{"formula": "orthorhombic LaTaN2O", "sg": "Pbcm", "case": "neutral O_i, 40-atom supercell, referenced to the pure elements", "xc": "DFT (r2SCAN)", "defect formation energy [eV]": -0.25}